Computed values

DFT-LDA predicts that neutral V_Si (site 1 of 4) in GeSi2C3 (Cm, No. 8) (36 atoms per supercell) has an electronic density of states near the Fermi level (within about 0.4 eV) of 0.226 states/eV per atom.